Computed values

the aqueous cleavage of the Al-O bond of [Al(OH)3-OSi(OH)3]⁻ (a cluster model of a silicate of Al) by water, 3 further explicit waters, in pure water, hydrolysis by ωB97M-V/SMD//B3LYP-D4 (remark: this method missed its lab check; includes the metal's uptake of water; the metal may hold too few waters; forms with a further bridge, which can be much lower, were left out) → Gibbs energy of the transition state relative to the separated reactants (Al-O breaks, 25 °C) 55.0 kJ/mol